Computed values

Crystal	System	Theory	Remark	Result
methylated amorphous SiO2 (a model of SiOCH), with 2.8 Si-CH3 and 1.4 OH per nm², carrying the product of O-H* + Mo(MeCp)(CO)2(NO) → O-Mo(CO)2(NO)* + MeCpH	reaction Mo(CO)2(NO)* + H2 → Mo(CO)(NO)(H2)* + CO, 1.45 nm² cell	r²SCAN+rVV10	one patch of a glass that a learned potential made; the slab may have a lower form	d_TS(Mo–H) of the bond formed in the reaction 1.95 Å; Mo–C separation at the saddle point for the bond that breaks 2.94 Å; lower limit on the imaginary-mode wavenumber at the TS 323 cm-1; zero-point energy correction to the transition-state energy relative to the separated reactants 0.08 eV
bare Ru(0001)	reaction HfCl4 → HfCl3* + Cl* at a full inhibitor layer of 1-octanethiol (bound by OctSH → C8H17S* + ½ H2; 5.7 per nm²), less one molecule per cell,, 1.57 nm² cell, gas at 10 Pa	transition-state theory on rev-vdW-DF2//r²SCAN+rVV10	not checked against measurements; from a constrained structure, not a true saddle; the reference layer relaxed to a lower form; the top may be a constrained point on the way into the layer; with estimated vibrations	Arrhenius activation energy E_a with the adsorbed state as initial state, T = 250 °C 1.50 eV; decadic logarithm of the rate coefficient in s⁻¹ for reaction out of the adsorbed state at 250 °C -2.4; decadic logarithm of the reverse reaction rate constant, k in s⁻¹, at 250 °C -8.9; log10 of the probability of reaction per gas-surface collision at 250 °C -16.9
native oxide of Co metal (wurtzite CoO(0001) model, 5.7 bridging OH groups per nm²)	reaction C6H11O* + H* → C6H12O at a full inhibitor layer of 3-hexyne (bound by hexyne + H* → C6H11*; 2.8 per nm²), 1.40 nm² cell	HSE06-D3(BJ)//r²SCAN+rVV10	r2SCAN+rVV10 missed its lab check on layers' densities and losses	reaction energy excluding product desorption 1.71 eV; reaction energy after desorption of the gaseous product 2.61 eV; desorption energy of the gaseous by-product 0.91 eV
bare cubic-phase TaN(100) with a distortion	reaction Ru(chd)(CO)3 → RuC9H8O3* (in which its C bonds to the surface's N; Ru(chd)(CO)3 = tricarbonyl(1,3-cyclohexadiene)ruthenium), 1.54 nm² cell	r²SCAN+rVV10	a structure isn't fully relaxed; the ideal slab's distortion is peculiar to this cell	length of the new C-N bond in the product 1.43 Å
hydroxylated m-HfO2(-111) (2.3 terminal OH/nm², 2.3 bridging OH/nm²)	reaction O-[C3H9Si]* + HfCl4 → O-HfCl3* + [C3H9Si]Cl at a full inhibitor layer of (dimethylamino)trimethylsilane (bound by SiMe3(NMe2) + H* → SiC3H9* + C2H7N; 3.1 per nm²), 1.31 nm² cell	ωB97M-V//r²SCAN+rVV10	not checked against measurements	ΔE, separated reactants → separated products -0.57 eV
Mo native oxide, modeled as a-MoO3 with 4.1 OH/nm²	reaction MoCl5 → MoCl4* + Cl* at a full inhibitor layer of (dimethylamino)trimethylsilane (bound by SiMe3(NMe2) + H* → SiC3H9* + C2H7N; 2.7 per nm²), 1.46 nm² cell, gas at 10 Pa	transition-state theory on r²SCAN+rVV10	not checked against measurements; from a constrained structure, not a true saddle; may be too low, as electrons probably enter the slab's coarsely sampled conduction band; one patch of a glass that a learned potential made; with estimated vibrations	lg(A/s⁻¹) for the forward reaction of the adsorbed reactant, T = 400 °C 13.2; decadic logarithm of the rate coefficient in s⁻¹ for reaction out of the adsorbed state at 400 °C 4.8
clean Pt(111)	reaction MoO2(acac)2 → C10H13MoO6* + H* (by C-H scission; MoO2(acac)2 = bis(acetylacetonato)dioxomolybdenum), 1.67 nm² cell, gas at 10 Pa	transition-state theory on optB88-vdW//r²SCAN+rVV10	r2SCAN+rVV10 missed its lab check on sticking probabilities; assumes that the H is carried off; its electronic state is in doubt	log10 of the site-normalised net rate (s⁻¹) at 150 °C, parallel reactions not considered 4.2; log10 of the site-normalised net rate (s⁻¹) at 250 °C, parallel reactions not considered 4.1; log10 of the site-normalised net rate (s⁻¹) at 350 °C, parallel reactions not considered 4.0; log10 of the site-normalised net rate (s⁻¹) at 450 °C, parallel reactions not considered 3.4
bare (100) face of TiN	reaction [C4H11Si]* + Ru(tmm)(CO)3 → [C4H11Si]Ru(tmm)(CO)2* + CO (Ru(tmm)(CO)3 = tricarbonyl(trimethylenemethane)ruthenium) at a full inhibitor layer of butylsilane (bound by SiH3(nBu) → SiC4H11* + ½ H2; 5.6 per nm²), less one molecule per cell,, 1.78 nm² cell, gas at 10 Pa	transition-state theory on rev-vdW-DF2//r²SCAN+rVV10	not checked against measurements; from a constrained structure, not a true saddle; the final products' energy is unknown; with estimated vibrations	log10 of the site-normalised net rate (s⁻¹) at 150 °C, parallel reactions not considered -53.5; log10 of the site-normalised net rate (s⁻¹) at 250 °C, parallel reactions not considered -43.8; log10 of the site-normalised net rate (s⁻¹) at 350 °C, parallel reactions not considered -37.1
AlN(0001), with NH2 on three in four of the top Al atoms and NH3 on the rest, carrying the product of Mo(MeCp)(CO)2(NO) → Mo(MeCp)(CO)(NO)* + CO	reaction Mo(MeCp)(CO)(NO)* + H2 → MoH(CO)(NO)* + MeCpH, 1.00 nm² cell	optB88-vdW//r²SCAN+rVV10	not checked against measurements; other bonds change too; the polar slab has an unscreened field; the reference surface relaxed to a lower form	energy of the adsorbed products relative to the separated reactants 0.97 eV; desorption energy of the gaseous by-product 0.86 eV
clean W(110)	tetrakis(dimethylamido)hafnium adsorbed on a full inhibitor layer of butyltrihydroxysilane (bound by Si(nBu)(OH)3 → SiC4H11O3* + ½ H2; 5.4 per nm²), 1.48 nm² cell, gas at 10 Pa	transition-state theory on r²SCAN+rVV10	not checked against measurements; with estimated vibrations	log₁₀ of the equilibrium fractional surface coverage of the undissociated molecule at 250 °C, reactions excluded -10.5
a-TiO2 (4.1 OH/nm²)	reaction Ru(acac)2(CO)2 → RuC12H14O6* (in which its C bonds to the surface's O; Ru(acac)2(CO)2 = bis(acetylacetonato)dicarbonylruthenium), 1.46 nm² cell	HSE06-D3(BJ)//r²SCAN+rVV10	r2SCAN+rVV10 missed its lab check on barriers; a lower, reacted state exists; one patch of a glass that a learned potential made	E_a from the adsorbed state 1.20 eV
amorphous WO3 with 4.1 OH per nm² (a model of tungsten's native oxide)	reaction Ru(chd)(CO)3 → C9H7O3Ru* + H* (by C-H scission; Ru(chd)(CO)3 = tricarbonyl(1,3-cyclohexadiene)ruthenium), 1.46 nm² cell, gas at 10 Pa	transition-state theory on r²SCAN+rVV10	this method missed its lab check on sticking probabilities; a by-product's leaving isn't counted; a higher saddle may lie on the way; an unconfirmed saddle; an upper limit; one patch of a glass that a learned potential made; other bonds change too; the product can fall back, so it assumes a further step that takes 1 s; the product isn't quite the equation's; with estimated vibrations	log10 of the site-normalised net rate (s⁻¹) at 150 °C, parallel reactions not considered -21.7; log10 of the site-normalised net rate (s⁻¹) at 250 °C, parallel reactions not considered -20.4; log10 of the site-normalised net rate (s⁻¹) at 350 °C, parallel reactions not considered -19.5; log10 of the site-normalised net rate (s⁻¹) at 450 °C, parallel reactions not considered -18.8
clean Mo(110)	reaction MoF6 → MoF4* + F* + F* at a full inhibitor layer of butanal (bound by butanal → C4H7O* + ½ H2; 5.9 per nm²), 1.54 nm² cell	r²SCAN+rVV10	the inhibitors move aside, over an unknown barrier	shortest of 3 reacting Mo–F distances in the TS geometry 2.09 Å; reacting molybdenum–fluorine distance at the transition state, longest of 3 3.27 Å; reacting Mo-Mo distance at the TS 4.37 Å
clean Co(0001)	reaction [C4H7O]* + Hf(NMe2)4 → NMe2* + [C4H7O]Hf(NMe2)3* (Hf(NMe2)4 = tetrakis(dimethylamido)hafnium) at a full inhibitor layer of butanal (bound by butanal → C4H7O* + ½ H2; 6.1 per nm²), less one molecule per cell,, 1.47 nm² cell, gas at 10 Pa	transition-state theory on rev-vdW-DF2//r²SCAN+rVV10	not checked against measurements; from a constrained structure, not a true saddle; the reference layer relaxed to a lower form; with estimated vibrations	decadic logarithm of the rate coefficient in s⁻¹ for reaction out of the adsorbed state at 250 °C -29.0
2×1 reconstruction of Si(100) with one NH2 and one H coadsorbed on each dimer and NH2 at the same end of every dimer in a row	reaction Mo(CO)6 → Mo(CO)5* + CO, 1.18 nm² cell, gas at 10 Pa	transition-state theory on r²SCAN+rVV10	this method missed its lab check on sticking probabilities	log10 of the site-normalised net rate (s⁻¹) at 150 °C, parallel reactions not considered -11.2; log10 of the site-normalised net rate (s⁻¹) at 250 °C, parallel reactions not considered -9.1; log10 of the site-normalised net rate (s⁻¹) at 350 °C, parallel reactions not considered -7.6; log10 of the site-normalised net rate (s⁻¹) at 450 °C, parallel reactions not considered -6.6
clean Rh(111)	reaction RuO4 → RuO3* + O*, 0.99 nm² cell, gas at 10 Pa	transition-state theory on optB88-vdW//r²SCAN+rVV10	r2SCAN+rVV10 missed its lab check on sticking probabilities; a bond of the adsorbed molecule is much longer than in the gas; a higher saddle may lie on the way; a lower path may exist; its electronic state is in doubt; r2SCAN+rVV10's magnetism here may be an artefact	log10 of the site-normalised net rate (s⁻¹) at 150 °C, parallel reactions not considered 4.3; log10 of the site-normalised net rate (s⁻¹) at 250 °C, parallel reactions not considered 4.3; log10 of the site-normalised net rate (s⁻¹) at 350 °C, parallel reactions not considered 4.2; log10 of the site-normalised net rate (s⁻¹) at 450 °C, parallel reactions not considered 4.2